First-principles data

Calculations on the (211) surface of A15 Nb3Os in Pm-3n with DFT (r2SCAN) yield a surface energy of 2.9 J/m2.